* monoclinic Sc2Al3Ge2 (C2/m, monoclinic): PBEsol bulk modulus B_0 92 GPa
* trigonal PtNiAl3 (P3m1, trigonal): SCAN+rVV10 near-Fermi-level density of states (DOS, window half-width ≈ 0.4 eV) 0.228 states/eV per atom
* (001)-oriented orthorhombic CsHg2InSe4 surface (I222, orthorhombic), 13.8 Å film: r²SCAN surface energy γ 0.13 J/m^2
* Ni3Fe (P63/mmc), Al substituting for Fe, 1 in 6: r²SCAN ΔE_sub -1.01 eV
* Mg3IrCu (Cmcm): PET-OMat-S (machine-learned potential) lowest zone-center optical phonon frequency (negative if imaginary) 42.05 1/cm
* Zr2TiSnTe8 (P2/m), As substituting for Te (next to 1 Sn, 1 Ti and 1 Zr), 1 in 16: HSE06+D3(BJ) ΔE_sub 1.02 eV
* H-type La2Si2O7 (P-1), neutral La vacancy (site 2 of 4), 44-atom cell, from the pure elements: PET-OMat-S (machine-learned potential) E_form 13.46 eV
* tetragonal FePt2Ni (P4/mmm, tetragonal), cobalt substitutional on iron, 1 in 8: MACE-MPA-0 (machine-learned potential) ΔE_sub 0.53 eV
* (100)-oriented tetragonal Nb2RhCo2 surface (P4/mbm, tetragonal), 10.1 Å film: r²SCAN workfunction 4.08 eV
* Co2AgS4 (I41/amd), Bi substituting for Ag, 1 in 4: AM05 near-Fermi-level density of states (DOS, window half-width ≈ 0.4 eV) 0.432 states/eV per atom
* tetragonal CdIn2GeN4 (I-42m, tetragonal), neutral argon in an interstitial position, 32-atom cell, from the pure elements: PET-OMat-S (machine-learned potential) E_form 7.39 eV
* monoclinic Hg2Zn5S6Se (Cm, monoclinic), nitrogen substitutional on sulfur (site 1 of 6), 16.7% N: r2SCAN50 computed E_gap (HOMO-LUMO) 0.000 eV
* orthorhombic tungsten digermanide (WGe2) (Pnma, orthorhombic), (100) surface plane, 9.5 Å film: PBEsol surface energy γ 2.06 J/m^2
* CdHgS2 (R-3m): M05 computed max. energy gap near E_F 2.607 eV, computed E_gap (HOMO-LUMO) 2.607 eV
* tetragonal Li4Ba4BiSb3 (I4mm, tetragonal): SevenNet-0 (machine-learned potential) bulk modulus B_0 33 GPa
* trigonal Rb2NaIrCl6 (P-3m1, trigonal): PET-OMAD-S+D3(BJ) (machine-learned potential) C44 2.04 GPa, VRH Poisson's ratio 0.297, longitudinal sound velocity v_l (polycrystalline) 2.361 km s⁻¹, shear sound speed (polycrystalline) 1.269 km s⁻¹, Θ_D (elastic) 143.5 K
* SrCaCr2O8 (I-4m2), neutral Cr vacancy (site 1 of 2), 36-atom cell: DD-r2SCANH computed max. energy gap near E_F 3.540 eV, computed E_gap (HOMO-LUMO) 3.540 eV, total magnetization of the cell 6 μB, largest atomic spin magnetic moment 1.329 μB
* (100)-oriented monoclinic Pd3Au8 surface (C2/m, monoclinic), 8.6 Å film: HISS computed band-gap energy 0.00 eV
* tetragonal PtCu3 (I4/mmm, tetragonal): optB88-vdW near-Fermi-level density of states (DOS, window half-width ≈ 0.4 eV) 0.347 states/eV per atom
* rhombohedral K4BeP2 (R-3m, rhombohedral), antimony substitutional on phosphorus, 1 in 14: r2SCAN50 computed max. energy gap near E_F 3.837 eV, computed E_gap (HOMO-LUMO) 3.837 eV
* tetragonal VPtGa (I4mm, tetragonal): HSE06 near-Fermi-level density of states (DOS, window half-width ≈ 0.2 eV) 0.535 states/eV per atom, average electron speed at the Fermi level 3.009 10⁵ m/s
* hexagonal Ga3AlSe4 (P63mc, hexagonal), neutral vacant selenium site (site 2 of 4), 48-atom cell, from the pure elements: HSE06+D3(BJ) (remark: doubtful: it includes the strain energy of another functional's geometry) E_form 4.01 eV
* monoclinic Nb2Te3 (P21/m, monoclinic): PET-OMAD-S (machine-learned potential) (remark: without LO-TO splitting) highest Γ-point phonon frequency 260 1/cm
* NaBiHf2O6 (C2/m), neutral O vacancy (3-fold site), 30-atom cell: optPBE-vdW computed max. energy gap near E_F 1.611 eV, computed E_gap (HOMO-LUMO) 1.611 eV
* alpha-boron (R-3m, rhombohedral): HSE06 computed max. energy gap near E_F 2.116 eV, computed E_gap (HOMO-LUMO) 2.116 eV; vs experiment: B (β, R-3m): band gap = 1.5 eV (300 K)
* trigonal Pt5S4Se5Te (P3m1, trigonal): GFN1-xTB (tight binding) near-Fermi-level density of states (DOS, window half-width ≈ 0.4 eV) 0.315 states/eV per atom
* (100)-oriented monoclinic FeIr2 surface (C2/m, monoclinic), 18.6 Å film: r²SCAN (remark: not the ground state; doubtful) surface energy γ 2.80 J/m^2
* tetragonal Ba2Au (I41/amd, tetragonal), zinc substitutional on gold, 1 in 8: SG4 near-Fermi-level density of states (DOS, window half-width ≈ 0.4 eV) 0.963 states/eV per atom
* rhombohedral LaHCl2 (R3m, rhombohedral): HISS computed max. energy gap near E_F 6.226 eV, computed E_gap (HOMO-LUMO) 6.226 eV
* (11-20)-oriented hexagonal CaAuAs surface (P-6m2, hexagonal), 10.8 Å film: PBEsol surface energy γ 0.90 J/m^2
* triclinic SnSbTe3 (P-1, triclinic), neutral antisite antimony on the tellurium sublattice (next to 3 Sb and 3 Sn), 30-atom cell: LDA near-Fermi-level density of states (DOS, window half-width ≈ 0.4 eV) 0.462 states/eV per atom
* monoclinic Ca2CdI6 (C2/m, monoclinic): PET-MAD-S 1.6+D3(BJ) (machine-learned potential) average volume per atom 38.5 Å3/atom